Simulation summary

* an O vacancy near the interface of HfSiO4 on Si(001), 2.9 Å into the amorphous HfSiO4 from interface 2, the lower (001) face of Si against HfSiO4, at a site bonded to 3 Hf: HISS (remark: one site in one model; one charge is only metastable; includes a wider rearrangement of the stack; the carrier is trapped on other atoms nearby; not converged with the cell's size; the same calculation in HSE06 missed its lab check) +1/0 CTL with respect to the VBM of Si -0.01 eV
* an O vacancy with added 2 H near the interface of Si4O5N2 on Si(001), 0.6 Å into the Si from interface 2: TASK (remark: one site in one model; one charge is only metastable; a nearby site is lower; a lower state of another sort isn't counted; the same calculation in HSE06 missed its lab check) +2/0 CTL with respect to the VBM of Si -0.53 eV, +1/0 CTL with respect to the VBM of Si -1.35 eV
* S_Si–H near the SiO2-on-Si(001) interface, model 3, located in Si, interface 1 at a distance of 3.7 Å: TASK (remark: one site in one model; the same calculation in HSE06 missed its lab check) +1/0 CTL with respect to the VBM of Si 1.00 eV
* B on Si's site with added H near the interface of HfO2 on Si(001), 3.1 Å into the Si from interface 1, the upper (001) face of Si against HfO2: r2SCAN (remark: one site in one model; one charge is only metastable; the passivant doesn't stay bonded at the defect; its depth differs with its charge; the same calculation in HSE06 missed its lab check) 0/-1 CTL with respect to the VBM of Si 1.18 eV, 0/-2 CTL with respect to the VBM of Si 1.24 eV
* interstitial O near the interfaces of the Hf0.5Zr0.5O2/SiO2/Si(001) structure, 0.7 Å into the amorphous SiO2 from interface 2, the first interface of SiO2 with Hf0.5Zr0.5O2, bonded to 1 Hf + 2 Zr at charge 0, bonded to 1 Hf + 2 Si at charge -2: HISS (remark: one site in one model; a metastable level in HSE06; the defect moves or rebonds away from this site; its depth differs with its charge; the same calculation in HSE06 missed its lab check) 0/-1 CTL with respect to the VBM of Si 0.45 eV
* interstitial H near the interfaces of the ZrO2/SiO2/Si(001) structure, 2.1 Å into amorphous SiO2 from interface 2 = first SiO2/ZrO2 boundary, +1 state bonded to 1 O, -1 state bonded to 1 Zr: r2SCAN (remark: one site in one model; one charge is only metastable; the same calculation in HSE06 missed its lab check) +1/0 CTL with respect to the VBM of Si 2.18 eV, 0/-1 CTL with respect to the VBM of Si -1.79 eV
* Pt replacing one Si atom near the interface of the Si3N4/Si(001) stack after H addition, located in Si, interface 1 at a distance of 3.9 Å: r2SCAN (remark: one site in one model; one charge is only metastable; not checked against measurements) -1/-2 CTL with respect to the VBM of Si 1.07 eV
* N-vacancy–2F complex near the interface of a Si2N2O overlayer on Si(001), located in Si, interface 1 at a distance of 0.2 Å: r2SCAN (remark: one site in one model; one charge is only metastable; the same calculation in HSE06 missed its lab check) +3/+2 CTL with respect to the VBM of Si -0.24 eV
* substitutional B on a threefold-coordinated Si site with three Si neighbors near the Al2O3/Si(001) interface, in the silicon, 0.9 Å away from interface 1 with Al2O3, top (001) face: r2SCAN (remark: one site in one model; the same calculation in HSE06 missed its lab check) 0/-1 CTL with respect to the VBM of Si 0.53 eV